ThSe2 (001) [Pnma] covered by ScGe2 (021) [Cmcm] by r2SCAN+rVV10 → shortest interfacial contact distance 2.54 Å, interfacial dipole 0.35 eV
Ti2Ga on GaN(0001) by r2SCAN with HSE06 band edges (remark: this method failed its lab check) → n-type Schottky barrier 0.81 eV, p-type Schottky barrier 2.34 eV
Be (0001)–WO3 (−101) interface by r2SCAN+rVV10 → interfacial distance 1.01 Å
2D heterostructure MoTeS/ZrSSe by r2SCAN+rVV10 with HSE06 band edges (remark: this method failed a lab check: barrier for holes) → ΔEv (ZrSSe relative to MoTeS) -0.080 eV
CdGeAs2 (100) [I-42d] deposited on InP (100) [F-43m], fit 2 by DFT-HSE06 (remark: not checked against measurements) → ΔEv (CdGeAs2 relative to InP) 0.48 eV, ΔEc (CdGeAs2 relative to InP) -0.45 eV
SrTi0.25Ge0.75O3/AgNbO3, strained to SrTi0.25Ge0.75O3 (001) by a dielectric-dependent hybrid + spin-orbit coupling → ΔEv (SrTi0.25Ge0.75O3 relative to AgNbO3) -0.980 eV, calculated Eg(SrTi0.25Ge0.75O3) 4.438 eV, calculated Eg(AgNbO3) 1.959 eV
In (101)–CoSi2 (110) interface by r2SCAN+rVV10 → interfacial work of separation 1.79 J m⁻², min(W_sep, 2γ_metal) 1.03 J m⁻², equilibrium contact angle 0 °, interfacial distance 2.23 Å
LaTe (100) [Fm-3m] covered by TiSi2 (111) [Fddd] by r2SCAN+rVV10 → interfacial work of separation 1.46 J m⁻², shortest interfacial contact distance 2.95 Å, interfacial contact potential 1.74 eV
TiN (100) [Fm-3m]/CuBSe2 (110) [I-42d] Schottky contact by r2SCAN+rVV10 with HSE06 band edges (remark: this method failed a lab check: a barrier's change between two metals on one substrate) → n-type Schottky barrier 0.82 eV, p-type Schottky barrier 1.53 eV
BiFeO3 (11-20) [R3c] deposited on Na2S (110) [Fm-3m] by r2SCAN+rVV10 with HSE06 band edges → ΔEv (BiFeO3 relative to Na2S) 0.06 eV, ΔEc (BiFeO3 relative to Na2S) -0.15 eV
SeO2 (100) [P4_2/mbc] covered by Ga2O3 (0001) [R-3c] by r2SCAN+rVV10 → interfacial work of separation 0.44 J m⁻², shortest interfacial contact distance 1.99 Å, interfacial dipole 1.44 eV
Dy2O3 (110) [Ia-3] covered by SrO (100) [Fm-3m] by r2SCAN+rVV10 → interfacial work of separation 0.79 J m⁻², shortest interfacial contact distance 2.26 Å, interfacial dipole -0.40 eV